Computed values

rock-salt HfN, dilute Pd impurity / r2SCAN / heat of solution of Pd on Hf's site: 2.33 eV / heat of solution of Pd on Hf's site at saturation: 3.12 eV / change of volume by one atom of Pd on Hf's site: 3.8 Å³